compound  symmetry  system  functional  remark  result
adsorbed CH3CH(CH3)O layer on the Si-terminated (021) surface of C49-phase TiSi2 (lattice constants a < c < b)  -  slab area 1.36 × 10⁻¹⁴ cm² per cell  RPBE//rev-vdW-DF2  not checked against measurements; a forced packing, past saturation; lies above a mixture of thinner and denser layers in rev-vdW-DF2  integral formation energy per adsorbate at 6.6 nm⁻² coverage, vs. CH4(g), H2O(g) and H2(g) 3.49 eV
coherently strained Cu on Nb(110)  -  -  r²SCAN+rVV10  this method missed its lab check on wetting  wetting energy per atom for monolayer 1 (relative to unstrained bulk metal, negative if wetting is favorable) -0.02 eV; formation energy per atom of monolayer 2 relative to the unstrained bulk metal 0.23 eV; formation energy per atom of monolayer 3 relative to the unstrained bulk metal 0.40 eV; areal energy cost of depositing the first monolayer from the bulk metal (negative if favorable) -0.04 J m-2; Eb(1 ML) = (E_slab + N E_atom − EML/slab)/N 4.15 eV; energy per film atom to move the first monolayer from on top of the substrate to just below its top layer 0.76 eV
*CHOH → *COH + *H over Ru(10-11)  -  -  RPBE//rev-vdW-DF2  the top lies below the separated reactants or products  transition-state energy relative to the adsorbed reactant -0.02 eV
periodic (101) heterostructure of rutile-structured TiO2 and SiO2  -  period: 2 + 2 cation planes, stress: zero, space group: P21/c  DFT (LDA)  not checked against measurements  computed energy gap 1.9 eV
a-HfO2 with OH coverage of 6.7 nm⁻²  -  N atom (bonded to 2 C, and to Hf of the surface) of intact adsorbed imidazole, surface coverage 0.84 nm⁻²  r²SCAN+rVV10  one small patch, and a learned potential made the glass  N-C bond length (min) 1.32 Å; longest N–C bond 1.38 Å; interatomic distance of the N-Hf bond (adsorbate to substrate) 2.45 Å; height along the surface normal, measured from the adsorbate-free slab's topmost heavy atom -1.5 Å
Cu  Fm-3m, no. 225  Te_Cu at the (111) CTB  DFT-r2SCAN  this method missed its lab check  change in fault energy per 1% of sites, estimated for a dilute random solid solution -6.5 mJ/m²
D023 Al3Zr  I4/mmm  D023 structure  DFT-PBEsol  not checked against measurements  total Fermi surface area, summed over both spins 16.1 Å⁻²; Fermi velocity averaged over the Fermi surface 7.33 ×10⁵ m/s; density of states at the Fermi level 0.255 states/(eV atom)
amorphous InGaZnO_x (In/Ga/Zn molar ratio 3/1/2)  -  O atom (bonded to 2 In, 1 Ga and 1 Zn; 3.06 Å from the defect) at an O vacancy (charge +2; the missing O was bonded to 2 In and 2 Zn; nearest metals Zn at 1.9 Å, In at 2.2 Å, In at 2.3 Å, Zn at 2.5 Å and In at 3.6 Å)  HSE06 on r²SCAN geometries  such values missed their lab check; a learned potential made the glass; the sign means little, as η is near 1  ¹⁷O quadrupole coupling constant (C_Q) 3.65 MHz
gas-phase dissociative electron attachment e⁻ + IrMeF3 → IrF3 + CH3⁻  -  -  ωB97M-V//ωB97X-D3(BJ)  not checked against measurements; a ground state's spin is unsure  Eth (thermochemical, 0 K) 2.04 eV
gaseous Zr(NEtMe)2  -  name: bis(ethylmethylamido)zirconium  B2GP-PLYP-D3(BJ)//ωB97X-D3(BJ)  a ground state's spin is unsure  Eel(S = 1) − Eel(S = 0) 0.04 eV
N2(a) → 2 N(a) over Ir(111)  -  -  r²SCAN+rVV10//rev-vdW-DF2  not checked against measurements  ΔE of reaction with adsorbates at infinite separation -0.17 eV
TiN(111) covered by 2/3 ML O + 1/3 ML OH, both on the N sites that continue the bulk lattice  -  O atom (bonded to Ti of the surface) of reacted N2O (split into N2 (with no bond to the surface) and O (on Ti)), surface coverage 1.08 nm⁻²  r²SCAN ΔSCF on r²SCAN+rVV10 geometries  not checked against measurements; an idealized termination; other products may be lower  O 1s binding energy plus the adsorbate-free surface's work function minus the 1s binding energy of O bonded to N in gaseous N2O -9.13 eV; O 1s binding-energy shift excluding final-state relaxation, relative to O bound to N in gaseous N2O and aligned to the vacuum level by adding the adsorbate-free work function -4.78 eV; O 1s final-state shift (screening part only) vs. N-bonded O in N2O(g), after adding the adsorbate-free surface work function -4.35 eV
a shorted capacitor of tetragonal (P4mm) KNbO3 (001) between Ni-ended NiAl(001) electrodes  -  17 cation planes thick, ending in NbO2, CsCl-type NiAl strained to fit the film, abrupt single-domain model, at the interface that the polarization points away from  r²SCAN+rVV10  not checked against measurements  out-of-plane separation Δz between the film's outermost cations and the electrode's terminating plane 2.01 Å; vertical buckling in the electrode's terminating layer at the interface 0.00 Å; areal charge density σ of the nearer electrode half from Bader analysis 0.96 e/nm²; average Bader charge of the film's outermost O atoms -1.20 e; signed distance from the film's outermost cation plane to its outermost oxygen atom (outward positive) 0.09 Å
α-cristobalite SiO2(101) with 4.9 single silanols per nm²  -  reaction O-Mo(NMe2)3* → O-MoH(NMe2)2* + MeN=CH2 (β-hydride elimination; following O-H* + Mo(NMe2)4 → O-Mo(NMe2)3* + HNMe2; the grafted Mo is bonded to one O of the surface), 1.63 nm² cell  transition-state theory on rev-vdW-DF2//r²SCAN+rVV10  not checked against measurements; the products lie above the transition state  log10 k (k in s⁻¹) at 100 °C 3.7; log10 k (k in s⁻¹) at 200 °C 5.5; log10 k (k in s⁻¹) at 300 °C 6.8; log10 k (k in s⁻¹) at 400 °C 7.6
gaseous Ru(NMe2)2  -  name: bis(dimethylamido)ruthenium  binary-encounter-Bethe (BEB) theory on Hartree-Fock orbitals with an ωB97M-V threshold  not checked against measurements; Hartree-Fock's electronic state may differ from DFT's  k_ion (Maxwellian electrons, kBT = 2 eV) 1e-15 m³/s; k_ion (Maxwellian electrons, kBT = 3 eV) 6.1e-15 m³/s; k_ion (Maxwellian electrons, kBT = 5 eV) 3.3e-14 m³/s; k_ion (Maxwellian electrons, kBT = 10 eV) 1.5e-13 m³/s
SiH3I* → SiH2I* + H* on Si/Ti-terminated Ti5Si3(0001)  -  -  optB88-vdW//rev-vdW-DF2  the same calculation in rev-vdW-DF2 missed its lab check; the program warned about an electronic state; an adsorbate has partly split; the barrier may be too low, as DFT didn't follow the whole path; it probably has a faster way to split  transition-state energy relative to the adsorbed reactant 0.41 eV
3C-SiC  -  barium dopant on a carbon site, q = +4, defect density 1×10²⁰ cm⁻³, without phonon-carrier scattering  HSE06 (partly with r²SCAN force constants) + T-matrix and Boltzmann transport  the same calculation in r2SCAN missed its lab check on dopants that give free carriers; the defect's scattering is probably a little low; from a small supercell, whose images affect the defect strongly  reduction in lattice thermal conductivity at 300 K 72 %; 1/κ_defective − 1/κ_pristine at 300 K 4.8 m K/kW
aqueous-phase scission of the indium–phosphorus bond in In(OH)2(H2O)-PH2 (a molecular model for InP) by the HF2⁻ ion  -  3 additional explicit water molecules, 1 M etchant, pathway in which the metal first binds the incoming group  ωB97M-V/SMD//B3LYP-D4  this method missed its lab check; includes the metal's uptake of water; the metal may hold too few waters  G(reactant complex) − G(separated reactants) at 25 °C -17.8 kJ mol⁻¹; ΔG‡(TS1) vs. separated reactants (In–F formation, 25 °C) 5.8 kJ mol⁻¹; free-energy difference at 25 °C (first intermediate, with the bond intact and a non-water entering group attached to the metal, minus separated reactants) -30.0 kJ mol⁻¹; Gibbs free energy change from the isolated reactants to the second transition state (hydrogen transfer) at 25 °C 44.9 kJ mol⁻¹; G(INT2) − G(separated reactants) at 25 °C (bond intact, new non-aqua ligand on the metal) 6.4 kJ mol⁻¹; Gibbs energy ΔG of the In–P bond-breaking transition state TS3 at 25 °C referenced to infinitely separated reactants 10.7 kJ mol⁻¹
second transition state in the aqueous cleavage of the Si-O bond of Si(OSiH3)2(CH3)-OSiH3 (a cluster model of a low-k organosilicate) by water (helped by H2SO4)  -  3 further explicit waters, etchant at 1 mol/L, its parts already together, associative path; at this point: Si-O breaks and H transfer  ωB97M-V/SMD//B3LYP-D4  -  WBI of the Si–O bond to the leaving group 0.20; IAO net charge q(Si) of the central atom 1.78 e; IAO atomic charge on the departing O atom -0.86 e
Hf0.5Zr0.5O2 in the polar orthorhombic phase (space group Pca2_1, No. 29) with uncompensated V_O on 1.56% of O sites  -  (001)-oriented film at 0% biaxial strain, single Hf16Zr16O63 special quasirandom structure  DFT-PBEsol  not checked against measurements  a-axis lattice constant 5.241 Å; unit-cell dimension along the b axis 5.034 Å; c 5.047 Å
zinc-blende AlAs  F-43m, no. 216  arsenic monovacancy (V_As), q = +1, defect density 1×10²⁰ cm⁻³, without phonon-carrier scattering  HSE06 (partly with r²SCAN force constants) + T-matrix and Boltzmann transport  the same calculation in r2SCAN missed its lab check on dopants that give free carriers; the defect's scattering is probably a little low; a lower structure may have been missed; this charge state may not be the stable one; rough, as an atom is too loosely held to be harmonic  reduction in lattice thermal conductivity at 300 K 80 %; 1/κ_defective − 1/κ_pristine at 300 K 40 m K/kW
O interstitial in an electrode/dielectric/electrode stack of (001)-oriented monoclinic HfO2 between TiN(111)  -  separation of 1.3 Å from the electrode's top atomic plane facing interface 2, areal concentration 6.3×10¹³ cm⁻²  DFT-HSE06  one site in one model; only its sign was checked against measurements  shift in electron barrier height (positive if the EWF increases) -0.02 eV
Ta4N5 (tantalum nitride)  I4/m, no. 87  crystal structure from r2SCAN  HSE06 + Boltzmann transport with a constant relaxation time  the same calculation in r2SCAN missed its lab check on Hall coefficients for a constant mean free path; so anisotropic that a polycrystal's value can lie far from the mean  ordinary Hall coefficient for B ∥ a and ωcτ ≪ 1 at 295 K (RH < 0 for electrons) -1.27 ×10⁻¹⁰ m³/C; low-field ordinary Hall coefficient RH at 295 K for B ∥ c -9.81 ×10⁻¹⁰ m³/C; direction-averaged ordinary low-field Hall coefficient RH at 295 K (negative for electrons) -4.12 ×10⁻¹⁰ m³/C
AP-stacked bilayer PtSe2 along the sliding path from AbC AcB to AbC BaC  -  ε_biaxial = -2%, registry given bottom first, anions in caps  DFT (LDA)  not checked against measurements; the LDA lacks long-range dispersion  interlayer binding energy per unit area 15.74 meV/Å^2
bare Si(100)-p(2×2) surface with asymmetric dimers  -  one impact of a neutral 50 eV Ar atom, incident at 75° from the normal, on a line that passes 1.56 Å from Si at the top and 1.55 Å from Si 0.7 Å below the top, slab at 0 K  r²SCAN molecular dynamics  one trajectory, not a mean  kinetic energy of all atoms neither sputtered nor reflected at the end of the run (198 fs) 2.89 eV; potential-energy increase ΔEp in the final frame, at 198 fs 2.78 eV; cumulative energy removed by heat-bath damping at the end of the run (t = 198 fs) 0.74 eV
the aqueous reaction Si(OH)(NH2)2(N(SiH3)2) + H2O → Si(OH)2(NH2)2 + SiH3(NHSiH3)  -  undissociated molecules at 1 mol/L in pure water, no explicit solvent  r²SCAN-D4/SMD//B3LYP-D4  checked against only a few measurements  free energy of reaction ΔGr (T = 25 °C) -42.3 kJ mol⁻¹
β-Si3N4(0001) with 6.0 surface NH2 and 6.0 surface NH species per square nanometre  -  reaction N-MoCl4* + NH3 → N-MoCl3(NH2)* + HCl (co-reactant's ligand exchange; following N-H* + MoCl5 → N-MoCl4* + HCl; the grafted Mo is bonded to one N of the surface; one surface proton has also moved), slab model with a 1.50 nm² lateral cell  ωB97M-V//r²SCAN+rVV10  not checked against measurements  adsorption energy of the reactant before it reacts (negative values mean binding) -0.91 eV
the gas-phase reaction CO → C + O  -  -  a collision-limit estimate on r²SCAN-D4//PBE0-D3(BJ) with Lindemann falloff  not checked against measurements  log k upper limit (base 10, k in s⁻¹) at 300 °C and 100 Pa N2 -89.1
gas-phase ligand exchange between MoO2Br2 and BCl3 to form MoO2BrCl and BBrCl2  -  -  transition-state theory with Eckart tunneling on ωB97M-V//ωB97X-D3(BJ)  not checked against measurements  log10 of the bimolecular rate constant in cm³/(molecule·s) at 100 °C (high-pressure limit) -22.0; log10 of the bimolecular rate constant in cm³/(molecule·s) at 200 °C (high-pressure limit) -20.5; log10 of the bimolecular rate constant in cm³/(molecule·s) at 300 °C (high-pressure limit) -19.5; log10 of the bimolecular rate constant in cm³/(molecule·s) at 400 °C (high-pressure limit) -18.8
interstitial H in amorphous In-Ga-Zn-O with an In:Ga:Zn atomic ratio of 3:1:1  -  averaged over samples  DFT-HSE06  a learned potential made the glass; not checked against measurements; the RPA puts such levels lower in energy; some of its traps are shallow in r2SCAN, and may ionise in a larger cell  CTL (+1/-1) depth from the CBM, most stable site at each charge -0.76 eV
intermetallic HfBe2  P6/mmm, no. 191  crystal structure from r2SCAN  DFT-PBEsol  the lattice has imaginary phonons at 295 K in one or more functionals  Fermi velocity averaged over the Fermi surface 5.08 ×10⁵ m/s
free pair of neutral phosphorus and niobium atoms  -  lowest state found, impact parameter b = 0, vs. Ecm  scalar-relativistic CCSD(T)  not checked against measurements  r_min(E = 1 eV) 1.681 Å; r_min(E = 3 eV) 1.624 Å; r_min(E = 10 eV) 1.487 Å; r_min(E = 100 eV) 1.022 Å; r_min(E = 300 eV) 0.771 Å; r_min(E = 1000 eV) 0.527 Å